PET-OMAD-S (machine-learned potential) predicts that calcium aluminum telluride (Ca$_3$Al$_2$Te$_6$) (space group No. 146) (-2% biaxial strain in the (0001) plane) has an energy relative to the unstrained cell of 3.581 meV/atom and a mean in-plane stress, positive in tension of -0.911 GPa. optB88-vdW gives Cs$_2$Cd$_2$SSe$_2$ (space group No. 12) (+2% biaxial strain in the (100) plane) an energy relative to the unstrained cell of 3.038 meV/atom and a mean in-plane stress, positive in tension of 0.736 GPa. PET-OMAD-S (machine-learned potential) gives Si$_2$CGe (space group No. 186) (-2.25% biaxial strain in the (0001) plane, other dimensions held) an energy relative to the unstrained cell of 11.50 meV/atom and a mean in-plane stress, positive in tension of -5.666 GPa. AM05 predicts that rock-salt SrSe (space group Fm-3m) (-3.6% biaxial strain in the (001) plane) has an energy relative to the unstrained cell of 30.76 meV/atom and a mean in-plane stress, positive in tension of -5.049 GPa. DFT-PBEsol gives Cd$_2$Zn$_3$Se$_3$Te$_2$ (space group No. 160) (+1% biaxial strain in the (11-20) plane) an energy relative to the unstrained cell of 1.501 meV/atom and a mean in-plane stress, positive in tension of 0.898 GPa. DFT-r2SCAN gives scandium aluminum nitride (ScAl$_2$N$_3$) (space group No. 119) (-1.5% uniaxial strain along [100]) an energy relative to the unstrained cell of 2.284 meV/atom and a uniaxial stress, positive in tension of -4.039 GPa. DFT-r2SCAN gives Ga$_7$P$_3$As$_2$Sb$_2$ (space group No. 160) (+3.6% shear strain between [11-20] and [0001]) an energy relative to the unstrained cell of 3.736 meV/atom and a shear stress of 1.428 GPa. PET-OMat-S (machine-learned potential) predicts that AlB$_3$N$_4$ (space group No. 115) (-1.5% uniaxial strain along [110]) has an energy relative to the unstrained cell of 2.443 meV/atom and a uniaxial stress, positive in tension of -7.125 GPa. optB86b-vdW predicts that IrAsTe (space group No. 31) (+2% biaxial strain in the (100) plane) has an energy relative to the unstrained cell of 12.63 meV/atom and a mean in-plane stress, positive in tension of 4.749 GPa. PET-OMat-S (machine-learned potential) gives MAX-phase Zr$_2$InN (+0.75% biaxial strain in the (0001) plane) an energy relative to the unstrained cell of 1.493 meV/atom and a mean in-plane stress, positive in tension of 1.769 GPa. r2SCAN+D3(BJ)-ATM gives rubidium potassium iodide (Rb$_3$KI$_4$) (space group No. 65) (-3% biaxial strain in the (001) plane) an energy relative to the unstrained cell of 6.402 meV/atom and a mean in-plane stress, positive in tension of -0.751 GPa. DFT-PBEsol gives gallium aluminum nitride (GaAl$_3$N$_4$) (space group No. 166) (-0.75% uniaxial strain along [1-100]) an energy relative to the unstrained cell of 0.801 meV/atom and a uniaxial stress, positive in tension of -3.891 GPa. DFT-r2SCAN predicts that rubidium scandium chloride (RbSc$_2$Cl$_7$) (space group No. 65) (-1.5% biaxial strain in the (001) plane) has an energy relative to the unstrained cell of 3.945 meV/atom and a mean in-plane stress, positive in tension of -1.649 GPa. Stillinger-Weber (force field) gives cadmium mercury zinc telluride (CdHgZn$_2$Te$_4$) (space group No. 8) (+2% uniaxial strain along [100], other dimensions held) an energy relative to the unstrained cell of 3.012 meV/atom and a uniaxial stress, positive in tension of 1.575 GPa. DFT (LDA) gives SbS$_2$ (space group No. 12) (-0.5% biaxial strain in the (001) plane) an energy relative to the unstrained cell of 0.313 meV/atom and a mean in-plane stress, positive in tension of -0.464 GPa. DFT-r2SCAN predicts that Cd$_2$Sn$_2$P$_3$Sb (space group No. 5) (+4.5% biaxial strain in the (010) plane, other dimensions held) has an energy relative to the unstrained cell of 40.27 meV/atom and a mean in-plane stress, positive in tension of 4.670 GPa.